r2SCAN+rVV10 gives HfCl4 adsorbate on the clean (111) surface of palladium (adsorbed without dissociation, 0.95/nm²) a shortest Hf(adsorbate)-Pd(surface) bond length of 2.77 Å, a shortest Cl(adsorbate)-Pd(surface) bond length of 2.43 Å and a largest change in Hf–Cl bond distance upon adsorption of 0.170 Å.